slab model of the orthorhombic Pca21 ZrO2 (001) surface (free-standing, 6 cation layers), polarization along the c axis, 1×2 cell, 2 added OH⁻ ions on the positive face and 2 added H⁺ ions on the negative face, 1 Ta_Zr with 1 N_O in the 53 Å² cell, dopants in the middle layers by one-shot HSE06 on r²SCAN+rVV10 orbitals and geometries (remark: not checked against measurements) -> dissolution energy of monoclinic TaON in the host, releasing monoclinic ZrO2 0.490 eV per Ta
slab model of the orthorhombic Pca21 Hf0.5Zr0.5O2 (001) surface (free-standing, 6 cation layers), polar axis c, Hf and Zr in alternate planes, 1×2 cell, with 2 × (OH⁻ added on the positive face and H⁺ added on the negative face), doped with 1 Ta for Hf and 1 N for O per 53 Å² cell, dopants in the outermost cation layer at the polarization's positive face by one-shot HSE06 on r²SCAN+rVV10 orbitals and geometries (remark: not checked against measurements; includes a lasting rearrangement of the host) -> dissolution energy of monoclinic TaON in the host, releasing monoclinic HfO2 -0.878 eV per Ta